Computed values

Q: What does HISS give for the Zr_Hf–Zr_Hf center in baddeleyite-type hafnium oxide (total magnetic moment 0 μB for q = 0 and 1 μB for q = -1) (remark: from an extrapolated curve; such barriers missed their lab check, and real ones can be far lower)?
A: The Marcus capture barrier (electron capture at charge 0) is 0.09 eV.

Task: estimate the hybrid DFT (HSE06) result for the C_Si–Te_Si center in diamond cubic silicon (Fd-3m, #227) (total magnetic moment 1 μB for q = +1 and 0 μB for q = 0) (remark: such barriers missed their lab check, and real ones can be far lower).
Answer: Marcus capture barrier (electron capture at charge +1) 0.52 eV, classical capture barrier from the configuration-coordinate curves (hole capture at charge 0) 0.48 eV and Marcus capture barrier (hole capture at charge 0) 0.33 eV